According to PBEsol, Ca8LiPd3 (P422) (remark: without LO-TO splitting) has a highest optical phonon frequency at Γ of 308 cm⁻¹.
According to N12, MgHg4STe4 (Imm2) (-2% uniaxial strain along [001]) (remark: without LO-TO splitting) has a highest optical phonon frequency at Γ of 292 cm⁻¹.
At the PBEsol level, ordered In1.75Al0.25NP (No. 156) (remark: without LO-TO splitting) shows a highest optical phonon frequency at Γ of 538 cm⁻¹.
According to PBEsol0, Rb3BAs2 (No. 15) (remark: without LO-TO splitting) has a highest optical phonon frequency at Γ of 1004 cm⁻¹.